Calculated properties

formula & space group & method & result \\
\hline
CdBrCl & P3m1, No. 156 & r²SCAN+rVV10 & number of electrons in occupied 4d states per Cd atom 10; VBM-referenced center of mass of the occupied Cd 4d partial DOS -6.89 eV; number of electrons in occupied 4p states per Br atom 5.6; VBM-referenced center of mass of the occupied Br 4p partial DOS -1.27 eV; number of electrons in occupied 3p states per Cl atom 5.7; VBM-referenced center of mass of the occupied Cl 3p partial DOS -1.94 eV \\
Ba2V(BO3)2 & C2/m & r²SCAN+U & number of electrons in occupied 5p states per Ba atom 5.9; VBM-referenced center of mass of the occupied Ba 5p partial DOS -13.09 eV; number of electrons in occupied 3d states per V atom 3.5; VBM-referenced center of mass of the occupied V 3d partial DOS -0.95 eV; number of electrons in occupied 2p states per B atom 1.0; VBM-referenced center of mass of the occupied B 2p partial DOS -6.65 eV \\
Cs₄OIBr & P2₁/m, No. 11 & r²SCAN+rVV10 & number of electrons in occupied 4p states per Br atom 5.8; VBM-referenced center of mass of the occupied Br 4p partial DOS -2.83 eV \\
Fr₂ZnF₆ & Fm-3m, No. 225 & r²SCAN & number of electrons in occupied 3d states per Zn atom 9.5; VBM-referenced center of mass of the occupied Zn 3d partial DOS -5.30 eV; number of electrons in occupied 2p states per F atom 5.6; VBM-referenced center of mass of the occupied F 2p partial DOS -1.05 eV \\
SrRhGe₂ & Cmcm, No. 63 & r²SCAN & number of electrons in occupied 4d states per Rh atom 8.5; occupied Rh 4d band center relative to the Fermi level -2.69 eV; number of electrons in occupied 4s states per Ge atom 1.5; occupied Ge 4s band center relative to the Fermi level -8.76 eV; number of electrons in occupied 4p states per Ge atom 3.0; occupied Ge 4p band center relative to the Fermi level -2.89 eV \\
C₁₉H₁₆F₄O & P-1, No. 2 & r²SCAN+rVV10 & number of electrons in occupied 2p states per C atom 2.7; VBM-referenced center of mass of the occupied C 2p partial DOS -5.13 eV; number of electrons in occupied 1s states per H atom 0.7; VBM-referenced center of mass of the occupied H 1s partial DOS -5.26 eV; number of electrons in occupied 2p states per O atom 4.1; VBM-referenced center of mass of the occupied O 2p partial DOS -5.09 eV \\
La₂AgZn₃Al₄ & P-4m2, No. 115 & r²SCAN & number of electrons in occupied 5d states per La atom 2.5; occupied La 5d band center relative to the Fermi level -1.98 eV; number of electrons in occupied 4f states per La atom 0.1; occupied La 4f band center relative to the Fermi level -1.53 eV; number of electrons in occupied 4d states per Ag atom 9.7; occupied Ag 4d band center relative to the Fermi level -5.43 eV \\
YGaGe & I4₁md, No. 109 & r²SCAN & number of electrons in occupied 4s states per Ge atom 1.2; occupied Ge 4s band center relative to the Fermi level -10.11 eV; number of electrons in occupied 4p states per Ge atom 3.0; occupied Ge 4p band center relative to the Fermi level -4.05 eV \\
Heusler ScPt₂In & - & r²SCAN & number of electrons in occupied 3d states per Sc atom 1.8; occupied Sc 3d band center relative to the Fermi level -3.04 eV; number of electrons in occupied 5d states per Pt atom 9.1; occupied Pt 5d band center relative to the Fermi level -3.48 eV; number of electrons in occupied 5s states per In atom 1.2; occupied In 5s band center relative to the Fermi level -6.74 eV \\
RbTlO & C2/m, No. 12 & r²SCAN+rVV10 & number of electrons in occupied 4p states per Rb atom 5.9; VBM-referenced center of mass of the occupied Rb 4p partial DOS -11.06 eV; number of electrons in occupied 6s states per Tl atom 1.5; VBM-referenced center of mass of the occupied Tl 6s partial DOS -4.45 eV; number of electrons in occupied 6p states per Tl atom 1.1; VBM-referenced center of mass of the occupied Tl 6p partial DOS -1.88 eV \\
Ba5BiAt5 & C2/m & r²SCAN+rVV10 & number of electrons in occupied 6p states per At atom 5.7; occupied At 6p band center relative to the Fermi level -4.95 eV \\
Rb₂MnCr₂Se₆ & C2/m, No. 12 & r²SCAN+rVV10 & number of electrons in occupied 4p states per Se atom 4.7; VBM-referenced center of mass of the occupied Se 4p partial DOS -2.74 eV \\
ZrAgZnSn & Pmmm, No. 47 & r²SCAN & number of electrons in occupied 5s states per Sn atom 1.5; occupied Sn 5s band center relative to the Fermi level -8.01 eV; number of electrons in occupied 5p states per Sn atom 3.1; occupied Sn 5p band center relative to the Fermi level -3.38 eV \\
Pr₃SiN₃Se₂ & R-3, No. 148 & r²SCAN & number of electrons in occupied 5d states per Pr atom 1.6; VBM-referenced center of mass of the occupied Pr 5d partial DOS -2.03 eV; number of electrons in occupied 3p states per Si atom 1.0; VBM-referenced center of mass of the occupied Si 3p partial DOS -3.70 eV; number of electrons in occupied 2p states per N atom 4.3; VBM-referenced center of mass of the occupied N 2p partial DOS -1.83 eV \\
Cs₃YTh₂Te₆ & C2/m, No. 12 & r²SCAN+rVV10 & number of electrons in occupied 5p states per Cs atom 6.0; occupied Cs 5p band center relative to the Fermi level -10.41 eV; number of electrons in occupied 4d states per Y atom 1.9; number of electrons in occupied 6d states per Th atom 2.7; number of electrons in occupied 5f states per Th atom 0.5; occupied Th 5f band center relative to the Fermi level -2.77 eV \\
LaMnRhP₂ & I-4m2, No. 119 & r²SCAN & number of electrons in occupied 5d states per La atom 2.1; number of electrons in occupied 4f states per La atom 0.2; occupied La 4f band center relative to the Fermi level -1.98 eV; number of electrons in occupied 3d states per Mn atom 5.7; occupied Mn 3d band center relative to the Fermi level -3.04 eV; number of electrons in occupied 4d states per Rh atom 8.4 \\
K₂Cr₂HAsO₁₀ & P3₂21, No. 154 & r²SCAN & number of electrons in occupied 4s states per As atom 0.5; VBM-referenced center of mass of the occupied As 4s partial DOS -8.98 eV; number of electrons in occupied 4p states per As atom 1.2; VBM-referenced center of mass of the occupied As 4p partial DOS -4.92 eV; number of electrons in occupied 2p states per O atom 4.7; VBM-referenced center of mass of the occupied O 2p partial DOS -2.02 eV \\
BaPtBiAs & Cmcm, No. 63 & r²SCAN+rVV10 & number of electrons in occupied 5p states per Ba atom 6.0; occupied Ba 5p band center relative to the Fermi level -13.69 eV; number of electrons in occupied 5d states per Pt atom 9.1; occupied Pt 5d band center relative to the Fermi level -3.36 eV; number of electrons in occupied 6s states per Bi atom 1.8; occupied Bi 6s band center relative to the Fermi level -11.18 eV \\
Cs₃PmHo₂S₆ & C2/m, No. 12 & r²SCAN+rVV10 & number of electrons in occupied 5p states per Cs atom 6.0; VBM-referenced center of mass of the occupied Cs 5p partial DOS -7.97 eV; number of electrons in occupied 5d states per Pm atom 1.8; number of electrons in occupied 5d states per Ho atom 1.8; number of electrons in occupied 3p states per S atom 4.9; VBM-referenced center of mass of the occupied S 3p partial DOS -1.35 eV \\
Pt₂CrSe₆ & C2/m, No. 12 & r²SCAN+rVV10 & number of electrons in occupied 5d states per Pt atom 8.4; occupied Pt 5d band center relative to the Fermi level -3.97 eV; number of electrons in occupied 3d states per Cr atom 4.8; occupied Cr 3d band center relative to the Fermi level -1.89 eV; number of electrons in occupied 4p states per Se atom 4.3; occupied Se 4p band center relative to the Fermi level -3.04 eV \\
elemental bismuth (Bi) & Pmmn, No. 59 & r²SCAN+rVV10 & number of electrons in occupied 6s states per Bi atom 1.9; occupied Bi 6s band center relative to the Fermi level -10.87 eV; number of electrons in occupied 6p states per Bi atom 3.1; occupied Bi 6p band center relative to the Fermi level -2.64 eV \\
Mg4Te3S & Pmm2 & r²SCAN+rVV10 & number of electrons in occupied 5s states per Te atom 1.9; VBM-referenced center of mass of the occupied Te 5s partial DOS -10.08 eV; number of electrons in occupied 5p states per Te atom 5.3; VBM-referenced center of mass of the occupied Te 5p partial DOS -1.57 eV; number of electrons in occupied 3p states per S atom 5.4; VBM-referenced center of mass of the occupied S 3p partial DOS -2.70 eV \\
CeMgTl & P-62m & r²SCAN & number of electrons in occupied 5d states per Ce atom 2.1; occupied Ce 5d band center relative to the Fermi level -1.76 eV; number of electrons in occupied 4f states per Ce atom 1.2; occupied Ce 4f band center relative to the Fermi level -0.49 eV; number of electrons in occupied 6s states per Tl atom 1.4; occupied Tl 6s band center relative to the Fermi level -6.99 eV \\
YGeS₃ & P2₁/c, No. 14 & r²SCAN & number of electrons in occupied 4d states per Y atom 1.6; number of electrons in occupied 4s states per Ge atom 1.2; VBM-referenced center of mass of the occupied Ge 4s partial DOS -9.77 eV; number of electrons in occupied 4p states per Ge atom 2.3; number of electrons in occupied 3p states per S atom 4.6; VBM-referenced center of mass of the occupied S 3p partial DOS -2.47 eV \\
LiBaInBr4 & P21/m & r²SCAN+rVV10 & number of electrons in occupied 5p states per Ba atom 6.0; VBM-referenced center of mass of the occupied Ba 5p partial DOS -12.14 eV; number of electrons in occupied 5s states per In atom 1.9; VBM-referenced center of mass of the occupied In 5s partial DOS -2.13 eV; number of electrons in occupied 5p states per In atom 0.8; number of electrons in occupied 4p states per Br atom 5.7 \\
IrPt₂Zn₅ & I4/mmm, No. 139 & r²SCAN & number of electrons in occupied 5d states per Ir atom 8.6; occupied Ir 5d band center relative to the Fermi level -2.56 eV; number of electrons in occupied 5d states per Pt atom 9.4; occupied Pt 5d band center relative to the Fermi level -3.58 eV; number of electrons in occupied 3d states per Zn atom 10; occupied Zn 3d band center relative to the Fermi level -7.68 eV \\
KLiAl₂I₈ & P-3, No. 147 & r²SCAN+rVV10 & number of electrons in occupied 3p states per K atom 6.0; VBM-referenced center of mass of the occupied K 3p partial DOS -13.28 eV; number of electrons in occupied 3p states per Al atom 1.8; number of electrons in occupied 5p states per I atom 5.3; VBM-referenced center of mass of the occupied I 5p partial DOS -1.33 eV \\
C₆H₈ClN₃O₅ & P-1, No. 2 & r²SCAN+rVV10 & number of electrons in occupied 2p states per N atom 3.2; VBM-referenced center of mass of the occupied N 2p partial DOS -5.82 eV; number of electrons in occupied 3p states per Cl atom 1.4; VBM-referenced center of mass of the occupied Cl 3p partial DOS -7.61 eV \\
Sr₂YS₃ & Fddd, No. 70 & r²SCAN+rVV10 & number of electrons in occupied 4d states per Y atom 2.0; number of electrons in occupied 3p states per S atom 5.1; occupied S 3p band center relative to the Fermi level -4.75 eV \\
Sc₂IrO₆ & P4₂/mnm, No. 136 & r²SCAN & number of electrons in occupied 3d states per Sc atom 1.1; VBM-referenced center of mass of the occupied Sc 3d partial DOS -3.47 eV; number of electrons in occupied 5d states per Ir atom 6.0; VBM-referenced center of mass of the occupied Ir 5d partial DOS -5.22 eV; number of electrons in occupied 2p states per O atom 4.9; VBM-referenced center of mass of the occupied O 2p partial DOS -3.14 eV \\
PdPtAg2 & R3m & r²SCAN & number of electrons in occupied 4d states per Pd atom 9.4; occupied Pd 4d band center relative to the Fermi level -2.19 eV; number of electrons in occupied 5d states per Pt atom 9.1; occupied Pt 5d band center relative to the Fermi level -2.77 eV; number of electrons in occupied 4d states per Ag atom 9.9; occupied Ag 4d band center relative to the Fermi level -4.45 eV \\
KCo₂Se₃ & P2₁/m, No. 11 & r²SCAN & number of electrons in occupied 3p states per K atom 6.0; VBM-referenced center of mass of the occupied K 3p partial DOS -14.44 eV; number of electrons in occupied 3d states per Co atom 7.6; VBM-referenced center of mass of the occupied Co 3d partial DOS -2.15 eV; number of electrons in occupied 4p states per Se atom 4.7; VBM-referenced center of mass of the occupied Se 4p partial DOS -3.25 eV \\